Calculated properties

When TlSc13Te20 [C2/m, no. 12] is calculated with r2SCAN+rVV10, the bulk elastic modulus is 24 GPa.
We ran LDA on NiBi (nickel bismuthide) [Cmcm, no. 63] and found that its enthalpy of formation is 0.02 eV atom⁻¹. When NiBi (P63/mmc) is measured, the formation enthalpy is -7.8 kJ/mol.
When a FeWN2(0001) slab [P63/mmc, no. 194] (slab: large) is calculated with r²SCAN, the Ead of H using r²SCAN is -0.86 eV, the Ead of S using r²SCAN is -2.51 eV and the E_ads(H) − E_ads(S) (r2SCAN) is 1.64 eV.
When a Hf2TaW3(0001) slab [P63/mmc, no. 194] is calculated with r²SCAN, the WF is 3.03 eV.
When RbNaIn2F6 [Pc, no. 7] is calculated with HSE06, the theoretical electronic band gap is 4.62 eV.
When SnGeAsTe [P4/mmm, no. 123] is calculated with r2SCAN+rVV10, the ρ is 6.55 g/cm3, the energy relative to the most stable decomposition products is 187 meV/atom, the cohesive energy is 3.26 eV atom⁻¹ and the DOS at the Fermi level is 0.28 per eV per atom.
When the (100) surface of Ag3VTe4 [P-43m] is calculated with r2SCAN+rVV10 (remark: may be polar), the γ_surf is 0.45 J m-2.
We ran a learned potential, on slabs that it relaxed and DFT didn't on KBa3Hf2NbO10 [Amm2] and found that its average surface energy of the equilibrium crystal shape from slabs relaxed with a machine-learned potential rather than DFT is 0.76 J m-2, its Wulff area fraction of the main facet family from slabs relaxed with a machine-learning potential but not with DFT is 57 %, its equilibrium morphology flatness from MLFF-optimised slabs without DFT re-optimisation is 2.47, its elongation of the equilibrium crystal shape from slabs relaxed with a machine-learned potential rather than DFT is 1.13 and its sphericity Ψ of the Wulff construction from slabs optimized with a machine-learned interatomic potential and not with DFT is 0.75.
We ran r²SCAN on La2WMoN6 [R3, no. 146] and found that its magnetic moment per atom is 0.00 μB per atom.
We ran HSE06 on K15Sc7Ir8O30 [C2/m, no. 12] and found that its theoretical Eg^SOC is 3.46 eV, its ρ is 6.12 g/cm3 and its energy relative to the most stable decomposition products is 0 meV/atom.
When Ga2TeS [Pnnm, no. 58] is calculated with optB86b-vdW, the ρ is 4.74 g/cm3 and the energy relative to the most stable decomposition products is 35 meV/atom.
We ran r²SCAN on a TiFe14Co26Ni4Cu2Ga16Ge(001) slab [Pm, no. 6] (remark: on the TiNi2Cu2Ga2Ge side of (001), N next to Cu and Ti, H to Ni and Ti) and found that its r2SCAN final-state (FS) energy of NH3 split into neighbouring adsorbates is -1.24 eV.
We ran HSE06 (on a learned potential's structures, which DFT didn't relax again where its forces were small, with any size correction from that potential's own relaxations, and in HSE06's lattice) on Ca9Sc2O12 [Cmcm, no. 63] and found that its HSE06-calculated migration energy Em of Cu_i along the easiest route is 1.71 eV.
We ran r²SCAN on Ti2Ag3C [P-3m1] and found that its magnetic moment per atom is 0.00 μB per atom.
We ran HSE06 on KTaMoO6 [P2, no. 3] and found that its enthalpy of formation is -2.38 eV atom⁻¹.
We ran r2SCAN+rVV10 on 1T-chromium ditelluride [P-3m1, no. 164] and found that its enthalpy of formation is -0.36 eV atom⁻¹.